Calculated properties

clean copper (111) surface, ordered monolayer of the phosphonic acid C18H39O3P (R-PO(OH)2 → RPO3* + H2, R = octadecyl) | rev-vdW-DF2 (remark: not checked against measurements; a small difference, which magnifies errors; at one density or more, includes a rearrangement of the surface) | reaction energy per added molecule (on going from 4.55 to 5.21 per nm², negative if favourable) 0.0 eV
OH-terminated amorphous SiO$_2$ (4.1 OH nm⁻²), inhibitor layer of butanethiol (bound by BuSH + OH* → C4H9S* + H2O), in-plane cell area 1.45 nm² | optB88-vdW//r2SCAN+rVV10 (remark: r2SCAN+rVV10 missed its lab check on layers' densities and losses; one patch of a glass that a learned potential made; the full layer is unfavourable at 200 °C and 100 Pa; the slab has a lower form; this layer may not form) | reaction energy per added molecule (from 2.8 to 3.4 per nm²) 0.49 eV | reaction energy per added molecule (from 3.4 to 4.1 per nm²) 0.95 eV
OH-terminated amorphous HfO$_2$ (6.7 OH nm⁻²), inhibitor layer of (tert-butyl)(dimethylamino)dimethylsilane (bound by SiMe2(tBu)(NMe2) + H* → SiC6H15* + C2H7N), in-plane cell area 1.19 nm² | r2SCAN+rVV10 (remark: this method missed its lab check on layers' densities and losses; one patch of a glass that a learned potential made; this layer may not form) | reaction energy per added molecule (from 0 to 0.8 per nm²) -1.10 eV | reaction energy per added molecule (from 0.8 to 1.7 per nm²) -1.22 eV | reaction energy per added molecule (from 1.7 to 2.5 per nm²) 0.10 eV
OH-terminated amorphous Al$_2$O$_3$ (7.2 OH nm⁻²), inhibitor layer of butylamine (bound by BuNH2 + OH* → C4H10N* + H2O), in-plane cell area 1.11 nm² | r2SCAN+rVV10 (remark: this method missed its lab check on layers' densities and losses; one patch of a glass that a learned potential made; some protons have moved; the full layer is unfavourable at 200 °C and 100 Pa; the slab has a lower form) | reaction energy per added molecule (from 2.7 to 3.6 per nm²) 0.32 eV | reaction energy per added molecule (from 3.6 to 4.5 per nm²) 0.60 eV
bare Ru(0001), ordered monolayer of the alcohol C18H38O (R-OH → RO* + ½ H2, R = octadecyl) | BEEF-vdW on rev-vdW-DF2 geometries (remark: not checked against measurements; a small difference, which magnifies errors) | reaction energy per added molecule (on going from 3.97 to 4.54 per nm², negative if favourable) 0.0 eV | reaction energy per added molecule (on going from 4.54 to 5.29 per nm², negative if favourable) -3.5 eV
pristine W(110), inhibitor layer of benzaldehyde (bound by benzaldehyde → C7H5O* + ½ H2), in-plane cell area 1.48 nm² | RPBE//r2SCAN+rVV10 (remark: r2SCAN+rVV10 missed its lab check on layers' densities and losses) | reaction energy per added molecule (from 0 to 0.7 per nm²) -1.61 eV | reaction energy per added molecule (from 0.7 to 1.3 per nm²) -1.65 eV | reaction energy per added molecule (from 1.3 to 2 per nm²) -0.72 eV | reaction energy per added molecule (from 2 to 2.7 per nm²) 0.47 eV